TaRh2 (Cmcm, No. 63), (001) face, 7.8 Å film by DFT (PBEsol) → calculated E_gap 0.00 eV